First-principles data

LaAuS2 in Pmma was studied in HISS, where its calculated band gap equals 0.9 eV.
The (110) surface plane of tetragonal ZnO in I4/m, no. 87 (slab thickness = 11.6 Å) was studied in GGA-PBEsol, where its calculated band gap equals 1.4 eV. Measurements on bulk ZnO (phase not stated) find a band gap of 3.37 eV (bulk literature value).
rhombohedral Mg2Sc2Pt3 in R-3m, no. 166 was studied in HISS, where its calculated band gap equals 0.0 eV.
Within r²SCAN, orthorhombic Ta3WMo8 in Immm, no. 71 is found to have a calculated band gap of 0.0 eV.
Within HISS, tetragonal Nb2Ru3In in P4/mmm, no. 123 is found to have a calculated band gap of 0.0 eV.
Within HSE, hexagonal MoN2 in P-6m2, no. 187 is found to have a calculated band gap of 1.3 eV.
The (10-10) surface of Ba2MgF6 in P-3m1 (9.9 Å film) was studied in HSE, where its calculated band gap equals 6.7 eV.
Within HSE03, YSc3Al4 in Im-3m is found to have a calculated band gap of 0.0 eV.
rhombohedral La3Fe2Sb3O14 in R-3m, no. 166 was studied in r²SCAN, where its calculated band gap equals 0.0 eV.
Within HSE, the (10-10) surface plane of hexagonal Sc3GaO in P63/mmc, no. 194 (slab thickness = 10.5 Å) is found to have a calculated band gap of 0.0 eV.
The (110) surface plane of orthorhombic K2LiInAs2 in Cmce, no. 64 (slab thickness = 9.9 Å) was studied in HSE, where its calculated band gap equals 1.3 eV.
Within HSE, the (110) surface plane of tetragonal Ti5Pd in P4/mmm, no. 123 (slab thickness = 4.1 Å) is found to have a calculated band gap of 0.0 eV.
Within HSE, Cs2PdH4 in I4/mmm is found to have a calculated band gap of 3.7 eV.
Within r²SCAN, the (100) surface plane of tetragonal CdHg4S2Se3 in I-4m2, no. 119 (slab thickness = 6.4 Å) is found to have a calculated band gap of 0.9 eV.
Within HISS, orthorhombic SnGeTe2 in Cmcm, no. 63 is found to have a calculated band gap of 0.0 eV.
cubic PdAlPb in F-43m, no. 216 was studied in LDA, where its calculated band gap equals 0.0 eV.